DFT results

| compound | space group | case | functional | remark | surface formation energy [J/m^2] |
|---|---|---|---|---|---|
| Ag₄Ge₂La₃Sn₂ | #12 | (110) surface plane, 12.9 Å film | PBEsol | - | 1.15 |
| Pd₃Ta | #11 | (100) surface plane, 9.5 Å film | HSE06 | doubtful: it includes the strain energy of another functional's geometry | 1.94 |